Simulation summary

transition-state theory on optB88-vdW//r2SCAN+rVV10 run on a-HfO2 with 6.7 F/nm², tetrakis(dimethylamido)hafnium adsorbed, 1.19 nm² cell, gas at 10 Pa (remark: not checked against measurements; one patch of a glass that a learned potential made; the slab has a lower form) finished: log10 of the equilibrium fractional coverage by the intact molecule, ignoring reactions (250 °C) = 0.0
r2SCAN+rVV10 run on pristine (100) surface of TiN, trihydrido(trimethylamine)aluminium adsorbed, 1.16 nm² cell (remark: its electronic state is in doubt) finished: shortest distance from the molecule's Al to the surface's N = 1.99 Å, shortest distance from the molecule's H to the surface's Ti = 1.93 Å, elongation of the molecule's most stretched Al-N bond on adsorption = 5 %, net Bader charge of the adsorbed molecule = 0.13 e
transition-state theory on r2SCAN+rVV10 run on bare W(110), reaction MoO2(acac)2 → C10H13MoO6* + H* (by C-H scission; MoO2(acac)2 = bis(acetylacetonato)dioxomolybdenum) at a full inhibitor layer of (dimethylamino)trimethylsilane (bound by SiMe3(NMe2) → SiC5H14N* + ½ H2; 2.0 per nm²), less one molecule per cell,, 1.48 nm² cell, gas at 10 Pa (remark: not checked against measurements; with estimated vibrations) finished: Arrhenius activation energy of the reaction from the adsorbed state (250 °C) = 0.26 eV, log10 of the prefactor of the reaction from the adsorbed state in s⁻¹ (250 °C) = 13.1, log10 of the rate constant of the reaction from the adsorbed state in s⁻¹ (250 °C) = 10.6, log10 of the reverse rate constant in s⁻¹ (250 °C) = 4.3, log10 of the reaction probability per collision (250 °C) = 0.0
RPBE//r2SCAN+rVV10 run on bare Ru(0001), reaction Cu(dmap)2 → Cu(dmap)* + dmap* (Cu(dmap)2 = bis(1-dimethylamino-2-propoxo)copper), 1.57 nm² cell (remark: not checked against measurements) finished: reaction energy (from the separated reactants to the adsorbed products, with the surface annealed) = -1.23 eV
ωB97M-V//r2SCAN+rVV10 run on amorphous SiO2 surface with an OH density of 4.1 nm⁻², reaction O-H* + Ru(EtCp)2 → O-Ru(EtCp)* + EtCpH (Ru(EtCp)2 = bis(ethylcyclopentadienyl)ruthenium) at a full inhibitor layer of (dimethylamino)dimethyl(octyl)silane (bound by SiMe2(nOct)(NMe2) + H* → SiC10H23* + C2H7N; 2.8 per nm²), less one molecule per cell,, 1.45 nm² cell (remark: not checked against measurements; one patch of a glass that a learned potential made; the reference layer relaxed to a lower form; the slab has a lower form) finished: reaction energy (from the separated reactants to the adsorbed products) = 0.91 eV
r2SCAN+rVV10 run on clean (111) facet of Cu, reaction [C2H2N3]* + Ru(tmm)(CO)3 → [C2H2N3]Ru(tmm)(CO)2* + CO (Ru(tmm)(CO)3 = tricarbonyl(trimethylenemethane)ruthenium) at a full inhibitor layer of 1,2,4-triazole (bound by triazole → C2H2N3* + ½ H2; 5.4 per nm²), less one molecule per cell,, 1.48 nm² cell (remark: not checked against measurements) finished: reaction energy (from the separated reactants to the adsorbed products) = 0.31 eV, reaction energy (from the separated reactants to the separated products) = 0.57 eV